Computed values

formula; space group; case; method; remark; lattice relaxation energy in charge state +1, starting from the relaxed structure of charge state 0 [eV]; S (q = +1, from the q = 0 geometry); effective vibrational energy ħΩ of the charge +1 state along the +1/0 configuration coordinate [meV]; lattice relaxation energy in charge state 0, starting from the relaxed structure of charge state +1 [eV]; S (q = 0, from the q = +1 geometry); effective vibrational energy ħΩ of the charge 0 state along the +1/0 configuration coordinate [meV]
monoclinic HfO₂; P2₁/c, #14; interstitial Ti atom (Tiᵢ), net magnetization 1 μB (q = +1), 0 μB (q = 0); DD-r2SCAN; "the spin is unsure; such values missed their lab check"; 0.93; 29; 25; 0.79; 23; 25